[DD-PBE0] a-InGaZnO4:Cl_i, site that at charge -1 holds Cl as chloride bridging three Zn cations at 2.30, 2.51 and 2.68 Å, Fermi energy at the conduction band bottom, half of one Cl2 molecule as reference (remark: a learned potential made the glass; not checked against measurements; one site in one model): formation energy of the defect in the -1 charge state = -0.75 eV
[PBE0-D3(BJ)//ωB97X-D3(BJ)] gaseous SiCl3(OPh), name: trichloro(phenoxy)silane (remark: not checked against measurements): vertical IE = 9.03 eV, adiabatic ionisation energy = 8.44 eV, adiabatic electron affinity = 0.64 eV, first VDE of the corresponding monoanion = 2.76 eV
[r²SCAN] amorphous 2:1:3 indium-gallium-zinc oxide, H atom (neighbours In at 1.75 Å (which has 4 O); nearest O at 2.44 and 2.63 Å) at interstitial H (charge -1; as H on metal; nearest metals In at 1.8 Å, In at 2.5 Å, In at 2.9 Å, In at 3.2 Å and Zn at 3.3 Å) (remark: such values missed their lab check, which had only other elements; a learned potential made the glass; usually not the lowest form at this charge): C_Q(²H) = 0.057 MHz, asymmetry parameter η of the electric field gradient tensor = 0.05
[r2SCAN + T-matrix and Boltzmann transport] cubic GaP, Hf dopant on a Ga site, q = +1, n_def = 1 × 10²⁰ cm⁻³, no scattering by free carriers (remark: this method missed its lab check on dopants that give free carriers; the defect's scattering is probably a little low): average phonon-defect scattering rate at 0.5 THz due to force-constant changes only = 0.024 ns⁻¹, average phonon-defect scattering rate at 1 THz due to force-constant changes only = 0.44 ns⁻¹, average phonon-defect scattering rate at 1.5 THz due to force-constant changes only = 2.9 ns⁻¹, average phonon-defect scattering rate at 2 THz due to force-constant changes only = 14 ns⁻¹, average phonon-defect scattering rate at 3 THz due to force-constant changes only = 59 ns⁻¹
[PBE0-D3(BJ)//ωB97X-D3(BJ)] the gas-phase ion-pair formation e⁻ + BH(OiPr) → B(OiPr)⁺ + H⁻ + e⁻ (remark: not checked against measurements): thermodynamic threshold energy at 0 K = 10.31 eV
[r²SCAN] amorphous In-Ga-Zn oxide (In:Ga:Zn = 1:3:6), O atom (bonded to 1 Ga and 3 Zn; 2.93 Å from the defect) at an O vacancy holding one H (charge -1; as H on metal; the missing O was bonded to 1 Ga and 3 Zn; nearest metals Ga at 1.8 Å, Zn at 1.9 Å, Zn at 2.2 Å, Zn at 2.6 Å and Zn at 3.3 Å) (remark: such values missed their lab check; a learned potential made the glass; metals trap two of the electrons, and in HSE06 such forms are almost never as stable as charge +1): ¹⁷O QCC (C_Q) = 4.90 MHz, asymmetry parameter η of the electric field gradient tensor = 0.21
[ωB97M-V/SMD//B3LYP-D4 with 12 explicit outer waters] aqueous [In(C3H4N2)2(H2O)4]³⁺, octahedral, singlet, ligand bound by 2 ring N, protonated at ring N ×2; ligand, in any protonation state: pyrazole: total charge on the outer waters from IAO population analysis = 0.71 e
[HSE06 (relaxed in HSE06)] O-site vacancy in 1:1 Ga:Zn amorphous oxide (cation atomic ratio), E_F at CBM, ½O2 as reference state, 162-atom structure no. 3 (remark: a learned potential made the glass; not checked against measurements): E_form (q = +2, most stable site) = 3.25 eV, E_form (q = 0, most stable site) = 2.84 eV
[DD-r2SCAN] monoclinic HfO2 (space group P21/c), W on Hf's site, net spin 1 μB at charge +1 and 2 μB at charge 0 (remark: such values missed their lab check): emission linewidth at 0 K for electron capture by the +1 charge state = 0.57 eV
[r2SCAN+rVV10//rev-vdW-DF2] dissociation of SiCl2OH* into SiClOH* and Cl* on Si-terminated hexagonal MoSi2(10-11) (remark: not checked against measurements): reaction energy at infinite separation of the adsorbed species = -0.44 eV
[r²SCAN] amorphous In-Zn oxide (In:Zn = 1:5), O atom (bonded to 3 In and 1 Zn; 2.66 Å from the defect) at an O vacancy holding two H (charge 0; as two H on metals; the missing O was bonded to 1 In and 3 Zn; nearest metals Zn at 2.0 Å, Zn at 2.1 Å, In at 2.4 Å, Zn at 2.6 Å and Zn at 2.6 Å) (remark: not checked against measurements; a learned potential made the glass; with the core hole its sign may differ): initial-state contribution to the O 1s binding energy shift from the average over O atoms in the defect-free film = -0.12 eV, ΔE_B(O 1s, initial state) with respect to the same site in the defect-free cell = -0.12 eV
[harmonic transition-state theory on r2SCAN+rVV10//rev-vdW-DF2] CH3CHCH(ads) → CH3CCH(ads) + H(ads) on Si-terminated NiSi2(111) (remark: the same calculation in rev-vdW-DF2 missed its lab check on barriers): log10(k_f/s⁻¹) at 200 °C = -2.0, log10(k_f/s⁻¹) at 300 °C = 0.4, log10(k_f/s⁻¹) at 400 °C = 2.1, log10 of the reverse reaction rate per site in s⁻¹ at unit coverages and 300 °C = 3.5
[ωB97M-V/SMD//B3LYP-D4 with no outer waters] [Co(NH3)6]2+ in water, oct., spin mult. 4: energy of the highest occupied molecular orbital = -9.074 eV, LUMO energy level (E_LUMO, potentially a diffuse state) = 0.779 eV, Gibbs energy of solvation in a continuum solvent = -777.0 kJ mol⁻¹, electric dipole moment with respect to the center of mass = 0.04 D
[r2SCAN ΔSCF] amorphous Ga-Zn oxide (Ga:Zn = 2:1), Ga atom (with a share of the trapped electrons; neighbours O at 1.88, 1.92 and 1.93 Å; nearest metal Zn at 2.35 Å; 3.33 Å from the defect) at interstitial H (charge -1; as a hydroxyl; nearest metals Ga at 2.4 Å, Zn at 2.4 Å, Ga at 2.7 Å, Ga at 2.9 Å and Ga at 2.9 Å) (remark: not checked against measurements; a learned potential made the glass; metals trap two of the electrons, and in HSE06 such forms are almost never as stable as charge +1; includes a lasting rearrangement of the glass; without the cell's charged background, about 0.2 eV higher per unit of positive charge): Ga 2p BE shift vs. mean Ga BE of the defect-free film = -0.79 eV
[PBE0-D3(BJ)//ωB97X-D3(BJ)] gaseous ZrCl3(NEt2), name: trichloro(diethylamido)zirconium (remark: not checked against measurements): vertical IE = 8.86 eV, adiabatic ionisation energy = 8.20 eV, vertical electron affinity (VEA) = 0.40 eV, adiabatic electron affinity = 1.04 eV, first VDE of the corresponding monoanion = 1.58 eV
[rev-vdW-DF2] CoSi2(110), Co/Si-terminated: cyclo[CH(SiH)CHCHCHCH]* → cyclo[CH(Si)CHCHCHCH]* + H* (remark: this method missed its lab check; the saddle has no imaginary mode on a rigid slab): forward activation barrier from the adsorbed reactant = 0.45 eV
[optB88-vdW//rev-vdW-DF2] BHCl2/W(110) (remark: the same calculation in rev-vdW-DF2 missed its lab check on binding energies): Gibbs adsorption energy within the harmonic approximation at 200 °C and 10 Pa = -1.03 eV, Gibbs adsorption energy within the harmonic approximation at 300 °C and 10 Pa = -0.77 eV, Gibbs adsorption energy within the harmonic approximation at 400 °C and 10 Pa = -0.50 eV
[ωB97M-V//ωB97X-D3(BJ)] Br⁻ production by DEA to gas-phase AsCl2Br with AsCl2 as the neutral fragment (remark: not checked against measurements): thermodynamic threshold energy at 0 K = -0.75 eV
[r2SCAN+rVV10] pristine AlN(10-10), etch step CH3Cl(g) → CH3 (on 1 Al and 1 N) + Cl (on 1 Al) (CH3Cl breaking its C-Cl bond), 0.93 nm² surface cell (remark: not checked against measurements): energy of adsorption before reaction (negative = favourable) = -1.00 eV, reaction energy from separated reactants to product = -2.80 eV
[r²SCAN] amorphous 1:4:1 indium-gallium-zinc oxide, O atom (bonded to 2 In and 2 Ga; 3.42 Å from the defect) at an O vacancy (charge 0; the missing O was bonded to 1 In and 2 Ga; nearest metals Ga at 1.6 Å, Ga at 1.7 Å, In at 2.0 Å, Ga at 3.0 Å and Ga at 3.3 Å) (remark: not checked against measurements; a learned potential made the glass; with the core hole its sign may differ): initial-state contribution to the O 1s binding energy shift from the average over O atoms in the defect-free film = 0.15 eV, ΔE_B(O 1s, initial state) with respect to the same site in the defect-free cell = -0.05 eV
[transition-state theory on r2SCAN+rVV10] a-Si3N4 with an areal density of 4.3 per nm² for NH2 and 4.3 per nm² for NH, isopropanol adsorbed, 1.16 nm² supercell (remark: not checked against measurements; one patch of a glass that a learned potential made; the slab has a lower form): Arrhenius activation energy of molecular desorption at 250 °C = 0.81 eV, log₁₀ of the Arrhenius prefactor for desorption of the intact molecule, in s⁻¹, at 250 °C = 16.9, log10[k_des,mol (s⁻¹)] at 150 °C = 7.3, log10[k_des,mol (s⁻¹)] at 250 °C = 9.1, log10[k_des,mol (s⁻¹)] at 350 °C = 10.3, log10[k_des,mol (s⁻¹)] at 450 °C = 11.2
[LDA on r2SCAN+rVV10 geometries] Fe_Ti–V_O defect complex at the 180° (100) domain wall in tetragonal PbTiO3, with a and b clamped to SrTiO3, charge +1, defect at (0.5, 0.5, 0.5) and (0, 0.5, 0.5) of the non-polar parent's cell, one defect per 65 Å² of wall (remark: not checked against measurements; uncorrected for its images' field, which can attract the wall): defect–domain-wall binding energy (positive = attractive) = 0.349 eV, magnitude of ΔE between the domains on either side of the wall = 0.001 eV
[RPBE-D3//r2SCAN+rVV10] SiPh(OMe)3 adsorbed on hydroxylated anatase TiO2(001), with 4.7 terminal OH per nm², molecular adsorbate, areal density 0.39 nm⁻² (remark: not checked against measurements; the real surface's reconstruction is left out): electronic adsorption energy ΔE_ads, exothermic negative = -0.96 eV
[r2SCAN+rVV10] CH3F adsorbed on bare RuAl(110), coverage 1.00 per nm², intact: E_def(surface) = 0.02 eV, E_def(adsorbate) = 0.01 eV, interaction energy between the deformed adsorbate and the deformed surface = -0.42 eV, nonlocal dispersion contribution to the adsorption energy = -0.16 eV, adsorption-induced change in zero-point energy = 0.03 eV, highest normal-mode wavenumber of the adsorbate in the harmonic approximation = 3141 1/cm
[r2SCAN + Landauer transport] P substituting for Sc at the Σ11 (113)[1-10] symmetric tilt grain boundary in L12 Al3Sc, number of solute atoms per unit GB area = 0.9 nm⁻² (remark: this method missed its lab check on pure metals' clean boundaries; may not be converged): added area-specific resistance vs. the undoped boundary = -0.23 fΩ m², area-specific resistance = 1.51 fΩ m², mean reflection coefficient for electrons = 46.3 %, G/A (Landauer) = 0.3069 ×10¹⁵ S/m²
[r2SCAN+rVV10] rutile-structured TiO2 with Ti-site co-substitution of 1 Al and 1 Sb per 8-f.u. supercell, most stable arrangement identified, unstressed, Imm2 (No. 44), ideal rutile frame with a ≤ b (remark: not checked against measurements; functionals disagree on whether it's polar; undoped rutile TiO2 comes out much too soft; includes local shifts around the defects): mean Ti polar displacement along the a axis = 0.000 Å, average Ti polar off-centering along b = 0.000 Å, mean Ti polar displacement along the c axis = 0.045 Å, ionic contribution to the polarization based on formal charges = 5.9 μC/cm²
[r2SCAN + T-matrix] zinc-blende InP (space group F-43m), Pt on In's site, charge -1 (remark: not checked against measurements; the defect's scattering is probably a little low; a weak resonance can come from the cell's size; rough, as its electronic state depends on the k-points): phonon frequency at the scattering resonance = 1.3 THz
[PBEsol on HSE06 geometries] a-Al2O3/a-InGa3Zn2O8 stack, model's 3 O atoms bonded to two In and one Ga in the amorphous InGa3Zn2O8 in a stack (remark: atoms' shifts narrowly missed their lab check; one small model of the interface): mean initial-state ΔBE(O 1s) relative to the a-InGa3Zn2O8 interior average = 0.00 eV, minimum O 1s binding energy shift without final-state screening, measured from the average line inside the amorphous InGa3Zn2O8 = -0.10 eV, maximum O 1s binding-energy shift in the initial-state approximation, referenced to the mean in the amorphous InGa3Zn2O8 interior = 0.19 eV
[HSE] an O vacancy near the interface of SiO2 on Si3N4, 0.2 Å into the amorphous SiO2 from interface 2, at a site bonded to 2 Si (remark: one site in one model; one charge is only metastable; the defect moves or rebonds away from this site; this method missed its lab check): thermodynamic transition level ε(+1/0) relative to the valence band maximum of amorphous Si3N4 = -0.11 eV, (+1/0) charge transition level below the CBM of amorphous Si3N4 = 4.55 eV, thermodynamic transition level ε(+1/0) relative to the valence band maximum of amorphous SiO2 = 2.22 eV, (+1/0) charge transition level below the CBM of amorphous SiO2 = 5.25 eV
[r²SCAN] N vacancy with added 2 F near the interface of Si3N4 on Si(001), at a depth of 0.1 Å in the Si from interface 1 (remark: one site in one model; not checked against measurements): total detachment energy of 2 F to free atoms at unchanged charge state +1 = 11.52 eV, total detachment energy of 2 F to free atoms at unchanged charge state 0 = 11.21 eV, total detachment energy of 2 F to free atoms at unchanged charge state -1 = 10.74 eV, binding energy (positive if bound) relative to 2 free F atoms (Fermi level at the VBM of Si) = 11.52 eV, binding energy (positive if bound) relative to 2 free F atoms (Fermi level at mid-gap of Si) = 11.24 eV, binding energy (positive if bound) relative to 2 free F atoms (Fermi level at the CBM of Si) = 11.01 eV
[r2SCAN+rVV10 + spin-orbit coupling] an adatom of O on free-standing monolayer SnSe (puckered) (remark: the same atoms are lower as another defect; a charge between them is left out, and may be lower; an unsure charge correction; such values missed their lab check): (2+/0) charge transition level above the VBM = -0.25 eV, (2+/0) charge transition level below the CBM = 1.55 eV, vacuum-aligned ε(+2/0) = -4.90 eV
[GGA-PBEsol] rutile TiO2 with 2 Ga for Ti and 1 O vacancy in 8 formula units, lowest arrangement found, (101) film clamped to the lattice of SnO2, space group P1, the ideal rutile cell's axes (remark: the same calculation in r2SCAN+rVV10 missed its lab check; for one orientation of the dopants; the cell is polar, so this may be a frozen ferroelectric's response; r2SCAN+rVV10 missed a lab check of how strain shifts anatase's soft mode; undoped rutile TiO2 comes out much too soft): a-axis soft-mode frequency = 88 1/cm, soft-mode frequency (E ∥ b) = 104 1/cm, frequency of the c-polarised soft phonon = 85 1/cm, ratio of the soft-mode dielectric strength to the ionic permittivity along a = 0.30, Δε_soft/ε_ion along b = 0.14, soft-mode fraction of the ionic dielectric constant along c = 0.18